When Mg2ZnN2 (C2/m) is calculated with DFT (r2SCAN), the rms vibrational amplitude of magnesium along a single axis at T = 0 K is 0.052 Å, the rms vibrational amplitude of zinc along a single axis at T = 0 K is 0.044 Å and the rms vibrational amplitude of nitrogen along a single axis at T = 0 K is 0.055 Å. When monoclinic ordered Rb1.5Na0.5ThS3 (C2/m) is calculated with r2SCAN+rVV10, the rms vibrational amplitude of rubidium along a single axis at T = 0 K is 0.052 Å, the rms vibrational amplitude of sodium along a single axis at T = 0 K is 0.076 Å, the rms vibrational amplitude of thorium along a single axis at T = 0 K is 0.031 Å and the rms vibrational amplitude of sulfur along a single axis at T = 0 K is 0.055 Å. We ran DFT (r2SCAN) on tetragonal CaCuSF (P4/nmm) and found that its rms vibrational amplitude of calcium along a single axis at T = 0 K is 0.049 Å, its rms vibrational amplitude of copper along a single axis at T = 0 K is 0.056 Å, its rms vibrational amplitude of sulfur along a single axis at T = 0 K is 0.051 Å and its rms vibrational amplitude of fluorine along a single axis at T = 0 K is 0.059 Å. When trigonal CoPt2O6 (P-31m) is calculated with r2SCAN+U, the rms vibrational amplitude of cobalt along a single axis at T = 0 K is 0.040 Å, the rms vibrational amplitude of platinum along a single axis at T = 0 K is 0.025 Å and the rms vibrational amplitude of oxygen along a single axis at T = 0 K is 0.052 Å. We ran DFT (r2SCAN) on Fe2Co3Ge (P-3m1) and found that its rms vibrational amplitude of iron along a single axis at T = 0 K is 0.038 Å, its rms vibrational amplitude of cobalt along a single axis at T = 0 K is 0.038 Å and its rms vibrational amplitude of germanium along a single axis at T = 0 K is 0.037 Å. When tetragonal TaO(AsO4) (P4/n) is calculated with DFT (r2SCAN), the rms vibrational amplitude of tantalum along a single axis at T = 0 K is 0.027 Å, the rms vibrational amplitude of arsenic along a single axis at T = 0 K is 0.034 Å and the rms vibrational amplitude of oxygen along a single axis at T = 0 K is 0.058 Å. We ran DFT (r2SCAN) on cubic Ru3Sn7 (Im-3m) and found that its rms vibrational amplitude of ruthenium along a single axis at T = 0 K is 0.034 Å and its rms vibrational amplitude of tin along a single axis at T = 0 K is 0.037 Å. We ran r2SCAN+rVV10 on orthorhombic KGd2CuSe4 (Cmcm) and found that its rms vibrational amplitude of potassium along a single axis at T = 0 K is 0.064 Å, its rms vibrational amplitude of gadolinium along a single axis at T = 0 K is 0.035 Å, its rms vibrational amplitude of copper along a single axis at T = 0 K is 0.052 Å and its rms vibrational amplitude of selenium along a single axis at T = 0 K is 0.043 Å. When orthorhombic Mg2BN2Cl (Pbca) is calculated with DFT (r2SCAN), the rms vibrational amplitude of magnesium along a single axis at T = 0 K is 0.059 Å, the rms vibrational amplitude of boron along a single axis at T = 0 K is 0.059 Å, the rms vibrational amplitude of nitrogen along a single axis at T = 0 K is 0.057 Å and the rms vibrational amplitude of chlorine along a single axis at T = 0 K is 0.059 Å. We ran DFT (r2SCAN) on rhombohedral Mg2Cr3VS8 (R-3m) and found that its rms vibrational amplitude of magnesium along a single axis at T = 0 K is 0.056 Å, its rms vibrational amplitude of chromium along a single axis at T = 0 K is 0.042 Å, its rms vibrational amplitude of vanadium along a single axis at T = 0 K is 0.045 Å and its rms vibrational amplitude of sulfur along a single axis at T = 0 K is 0.050 Å. We ran DFT (r2SCAN) on tetragonal K2HgO2 (I4/mmm) and found that its rms vibrational amplitude of potassium along a single axis at T = 0 K is 0.060 Å, its rms vibrational amplitude of mercury along a single axis at T = 0 K is 0.039 Å and its rms vibrational amplitude of oxygen along a single axis at T = 0 K is 0.068 Å. When trigonal AgIrTeO6 (P-31c) is calculated with DFT (r2SCAN), the rms vibrational amplitude of silver along a single axis at T = 0 K is 0.042 Å, the rms vibrational amplitude of iridium along a single axis at T = 0 K is 0.029 Å, the rms vibrational amplitude of tellurium along a single axis at T = 0 K is 0.032 Å and the rms vibrational amplitude of oxygen along a single axis at T = 0 K is 0.057 Å.